DFT results

With r²SCAN, we obtain for an O atom (neighbours Zn at 1.92 Å (which has 4 O), In at 2.04 Å (4 O), In at 2.11 Å (5 O); 3.0 Å from the defect) at an O vacancy (charge 0; the missing O was bonded to 2 In and 1 Ga; nearest metals Ga at 1.6 Å, In at 1.8 Å, In at 2.4 Å, Ga at 3.4 Å and In at 3.6 Å) in low-density amorphous InGaZnO$_{4}$ (4.75 g/cm³) (remark: not checked against measurements; a learned potential made the glass; with the core hole its sign may differ) an initial-state O 1s binding-energy shift (relative to its element's mean in the defect-free film) of 0.13 eV and an initial-state O 1s binding-energy shift (relative to the same atom without the defect) of 0.35 eV.